DFT results

Compound & Space group & System & Functional & Remark & Result \\
\hline
bixbyite In2O3 & Ia-3 & interstitial F, charge 0, spin 1/2, about C1 symmetry, nucleus: F with 2 In at 2.12 to 2.17 Å and 1 O at 2.26 Å, part of the defect, 2.26 Å from the atom with the most spin & hybrid DFT (HSE06) & - & net spin on the atom (in its Voronoi cell) 0.072 electrons; net s spin on the atom (in its PAW sphere) 0.002 electrons; net p spin on the atom (in its PAW sphere) 0.071 electrons \\
4H-SiC & P63mc & interstitial Ti, 4H polytype, charge +3, spin 1/2, about Cs symmetry, nucleus: C with 4 Si at 1.90 to 2.04 Å and 1 Ti at 2.06 Å, 2.06 Å from the atom with the most spin, mean of 2 alike & r²SCAN on HSE06 geometries & a mean over unlike nuclei or directions & net spin on the atom (in its Voronoi cell) 0.060 electrons \\
Si-I & - & substitutional platinum atom complexed with a hydrogen interstitial defect, charge 0, spin 1/2, about Cs symmetry, nucleus: Si with 4 Si at 2.33 to 2.36 Å, 3.91 Å from the atom with the most spin, mean of 2 alike & r²SCAN on HSE06 geometries & - & net spin on the atom (in its Voronoi cell) 0.035 electrons \\
zircon-type HfSiO$_{4}$ & - & phosphorus substitutional on silicon, charge 0, spin 1/2, about C2 symmetry, nucleus: P with 4 O at 1.60 to 1.68 Å, part of the defect and with the most spin & DD-PBE0 on HSE06 geometries & this charge is never the stable one & net spin on the atom (in its Voronoi cell) 0.481 electrons \\
β-Si3N4 & P63/m & P on N's site, charge -1, spin 1/2, on the N site with 3 Si at a mean 1.74 Å, about C1 symmetry, nucleus: Si with 4 N at 1.71 to 1.73 Å, 4.77 Å from the atom with the most spin & PBEsol on HSE06 geometries & this charge is never the stable one & net spin on the atom (in its Voronoi cell) 0.020 electrons \\
baddeleyite-type HfO$_{2}$ & - & hafnium self-interstitial, charge -1, spin 1/2, about C1 symmetry, nucleus: Hf with 7 O at 2.04 to 2.25 Å, 5.16 Å from the atom with the most spin & PBEsol on HSE06 geometries & - & net spin on the atom (in its Voronoi cell) 0.015 electrons \\
monoclinic Ga$_{2}$O$_{3}$ & - & copper substitutional on gallium, charge +1, spin 3/2, on the Ga site with 6 O at a mean 2.00 Å, about Cs symmetry, nucleus: Cu with 6 O at 1.94 to 2.03 Å, part of the defect and with the most spin & hybrid DFT (HSE06) & - & net spin on the atom (in its Voronoi cell) 1.083 electrons; net s spin on the atom (in its PAW sphere) -0.009 electrons; net p spin on the atom (in its PAW sphere) -0.012 electrons; net d spin on the atom (in its PAW sphere) 1.111 electrons \\
zinc-blende GaP & No. 216 & phosphorus vacancy defect, charge -2, spin 1/2, about C2 symmetry, nucleus: P with 4 Ga at 2.35 to 2.56 Å, 2.56 Å from the atom with the most spin, mean of 2 alike & DD-PBE0 on HSE06 geometries & this charge is never the stable one & net spin on the atom (in its Voronoi cell) 0.054 electrons \\
α-quartz SiO2 & P3221 & Sn on Si's site next to a vacancy of O, charge -1, spin 1/2, about C1 symmetry, nucleus: Si with 3 O at 1.63 to 1.64 Å, 2.7 Å from the atom with the most spin & DD-PBE0 on HSE06 geometries & - & net spin on the atom (in its Voronoi cell) 0.309 electrons \\
α-Al$_{2}$O$_{3}$ & No. 167 & carbon substitutional on aluminum complexed with an oxygen self-interstitial, charge 0, spin 1/2, about C1 symmetry, nucleus: Al with 6 O at 1.80 to 2.02 Å, 1.86 Å from the atom with the most spin & DD-PBE0 on HSE06 geometries & this charge is never the stable one & net spin on the atom (in its Voronoi cell) -0.004 electrons \\
orthorhombic Si$_{2}$N$_{2}$O & No. 36 & nitrogen–silicon divacancy, charge 0, spin 1/2, about C1 symmetry, nucleus: Si with 2 O at 1.64 to 1.66 Å and 2 N at 1.76 to 1.80 Å, part of the defect, 3.3 Å from the atom with the most spin & PBEsol on HSE06 geometries & - & net spin on the atom (in its Voronoi cell) 0.000 electrons \\
rutile TiO2 & P42/mnm & interstitial H next to interstitial H, charge +1, spin 1/2, about C1 symmetry, nucleus: Ti with 6 O at 1.99 to 2.04 Å, with the most spin & hybrid DFT (HSE06) & this charge is never the stable one & net spin on the atom (in its Voronoi cell) 0.714 electrons; net s spin on the atom (in its PAW sphere) 0.006 electrons; net p spin on the atom (in its PAW sphere) 0.006 electrons; net d spin on the atom (in its PAW sphere) 0.694 electrons \\
HfZrO4 & Pc & interstitial H, polar orthorhombic phase, Hf and Zr in alternate (001) planes, charge 0, spin 1/2, about C1 symmetry, nucleus: Zr with 7 O at 2.10 to 2.29 Å and 1 H at 2.56 Å, with the most spin & hybrid DFT (HSE06) & this charge is never the stable one & net spin on the atom (in its Voronoi cell) 0.351 electrons; net s spin on the atom (in its PAW sphere) 0.033 electrons; net p spin on the atom (in its PAW sphere) 0.003 electrons; net d spin on the atom (in its PAW sphere) 0.272 electrons; net f spin on the atom (in its PAW sphere) 0.001 electrons \\
InGaZnO4 & P2/m & N on O's site next to Si on Ga's site, Ga and Zn ordered in rows, charge +1, spin 1/2, on the O site with 2 Ga and 2 Zn at a mean 2.03 Å, about C1 symmetry, nucleus: In with 6 O at 2.13 to 2.28 Å, 3.26 Å from the atom with the most spin & hybrid DFT (HSE06) & - & net spin on the atom (in its Voronoi cell) -0.002 electrons; net s spin on the atom (in its PAW sphere) -0.001 electrons; net p spin on the atom (in its PAW sphere) -0.001 electrons \\
zinc-blende SiGe & F-43m & N on Si's site, an ordered alloy, charge 0, spin 1/2, about Td symmetry, nucleus: Ge with 4 Si at 2.40 Å, 5.71 Å from the atom with the most spin, mean of 12 alike & r²SCAN on HSE06 geometries & - & net spin on the atom (in its Voronoi cell) 0.000 electrons \\